DFT results

Calculations on the gas-phase dissociation RhCp(CO)2⁺ → Rh(CO)2⁺ + Cp with ωB97M-V//ωB97X-D3(BJ) (remark: not checked against measurements; a ground state's spin is unsure) yield an energy of dissociation at 0 K of 4.11 eV.